Calculated properties

According to DFT-r2SCAN, NdRhIn5 (space group P4/mmm) (remark: 4f moments left out) has a net magnetic moment of 0.00 μB per atom.